Computed values

α-cristobalite SiO2(101) with 4.9 single silanols per nm², reaction O-Hf(C5H5)(NMe2)2* + MeOH → O-Hf(C5H5)(NMe2)(OMe)* + HNMe2 (co-reactant's ligand exchange; following O-H* + HfCp(NMe2)3 → O-Hf(C5H5)(NMe2)2* + HNMe2; the grafted Hf is bonded to one O of the surface), 1.63 nm² cell; HSE06-D3(BJ)//r²SCAN+rVV10 (remark: r2SCAN+rVV10 missed its lab check on barriers; a higher saddle may lie on the way; a lower path may exist; the saddle covers only part of the step); Ea (relative to the adsorbed state): 0.59 eV; transition-state energy relative to the separated reactants: -0.23 eV; ΔE‡_rev (adsorbed products): 0.37 eV